Simulation summary

Within r2SCAN, Ni5In (space group Cmmm) (spins alternating (100) planes) is found to have a magnetic moment per atom of 0.0 μ_B/atom.